DFT results

Calculations on intermetallic Nb4Co3Ni3Cu2 (Pm) (+1.6% (001) biaxial strain, out-of-plane dimension fixed) with r2SCAN meta-GGA yield a mean distance to the nearest neighbour of 2.504 Å, a shortest distance from Nb to its first shell of neighbours of 2.734 Å and a longest distance from Nb to its first shell of neighbours of 3.029 Å.

Calculations on Ti2SiSbTe2 (P-4m2) (with the lattice vectors of Ti2SiAsTe2) with r2SCAN+D3(BJ) yield a mean distance to the nearest neighbour of 2.703 Å and a mean distance from the Sb site to its 8 nearest neighbours of 2.635 Å.

Calculations on In3GaP2Sb2 (Pm) (on the lattice of In3GaAs2Sb2) with DFT (PBEsol) yield a mean distance to the nearest neighbour of 2.620 Å and a mean distance from the P site to its 4 nearest neighbours of 2.615 Å.

Calculations on intermetallic Mo8Ni (I4/mmm) (with the lattice vectors of V8Ni) with r2SCAN meta-GGA yield a mean distance to the nearest neighbour of 2.528 Å and a mean distance from the Mo site to its first shell of neighbours of 2.674 Å.